Compound, Symmetry, Case, Theory, Result
Co5Se8 (cobalt selenide), I-4m2, "neutral O_i defect, calculated in a cell of 26 atoms", r²SCAN, maximum host-atom displacement 0.356 Å
Hf-Zr-Sn compound HfZrSn, P-62m, -, GGA-PBEsol, V/N 22.0 Å³ per atom